DFT results

rock salt zinc oxide, selenium at the oxygen position (Se_O), 1 of 27 replaced; HSE06; computed widest gap near the Fermi level: 2.083 eV; computed gap between filled and empty levels: 2.083 eV; vs measured: undoped ZnO (wurtzite, P63mc): band gap = 3.37 eV (bulk)